Calculated properties

r²SCAN+rVV10 run on Al2O3 (amorphous, bare surface), surface Al atom (bonded to 3 O, and to O of the adsorbate; 0.1 Å below the adsorbate-free surface's top heavy atom) beside reacted acetic acid (split into C2H3O2 (on Al) and H (on O)), adsorption density 0.90 nm⁻² (remark: one small patch, and a learned potential made the glass; other products may be lower) finished: minimum Al–O bond length = 1.70 Å, longest Al-O bond distance = 1.80 Å, interatomic distance of the Al-O bond (substrate to adsorbate) = 1.78 Å